Calculated properties

Q: What does HSE give for Tc_Ge in rutile GeO₂ (charge +1, spin 1, about C2h symmetry, nucleus: O with 2 Ge at 1.88 to 1.92 Å and 1 Tc at 1.94 Å, 1.94 Å from the atom with the most spin, mean of 2 alike) (remark: the ground state is unsure)?
A: The l = 1 component of the spin population in the atom's PAW sphere is 0.058 electrons.

Q: What does HSE give for Ge on Al's site next to a vacancy of N in wurtzite AlN (P63mc) (charge +1, spin 1/2, about Cs symmetry, nucleus: N with 3 Al at 1.89 to 1.91 Å and 1 Ge at 1.93 Å, 1.93 Å from the atom with the most spin)?
A: The l = 1 component of the spin population in the atom's PAW sphere is 0.037 electrons.

Task: estimate the HSE result for the N_O–Ti_Zr pair in monoclinic ZrO₂ (P2₁/c) (charge 0, spin 1/2, on the O site with 3 Zr at a mean 2.09 Å, about C1 symmetry, nucleus: O with 3 Zr at 2.05 to 2.16 Å, 2.83 Å from the atom with the most spin) (remark: this charge is never the stable one).
Answer: l = 1 component of the spin population in the atom's PAW sphere 0.018 electrons

Task: estimate the HSE result for Ag_Al in alpha-Al₂O₃ (charge -1, spin 1/2, about C1 symmetry, nucleus: O with 3 Al at 1.77 to 1.89 Å and 1 Ag at 2.10 Å, 2.1 Å from the atom with the most spin).
Answer: l = 1 component of the spin population in the atom's PAW sphere 0.023 electrons

Task: estimate the HSE result for the Ba_Hf–W_Hf pair in monoclinic HfO₂ (P2₁/c) (charge -2, spin 1, about C1 symmetry, nucleus: O with 2 Hf at 2.05 to 2.07 Å and 1 W at 2.08 Å, 2.08 Å from the atom with the most spin).
Answer: l = 1 component of the spin population in the atom's PAW sphere 0.016 electrons

Task: estimate the HSE result for the B_Si–S_O pair in alpha-quartz SiO₂ (P3₂21) (charge +2, spin 1/2, about C1 symmetry, nucleus: O with 1 S at 1.58 Å and 1 Si at 1.74 Å, 1.58 Å from the atom with the most spin).
Answer: l = 1 component of the spin population in the atom's PAW sphere 0.154 electrons

Task: estimate the HSE result for the Ga_Zn–N_O pair in ZnO (charge +1, spin 1/2, about Cs symmetry, nucleus: O with 4 Zn at 1.94 to 2.03 Å, 3.16 Å from the atom with the most spin).
Answer: l = 1 component of the spin population in the atom's PAW sphere 0.046 electrons

Task: estimate the HSE result for Al on Ti's site next to F on O's site in anatase TiO2 (I41/amd) (charge +1, spin 1/2, about C1 symmetry, nucleus: O with 3 Ti at 1.92 to 1.99 Å, 2.73 Å from the atom with the most spin) (remark: a lower, rearranged state exists).
Answer: l = 1 component of the spin population in the atom's PAW sphere 0.031 electrons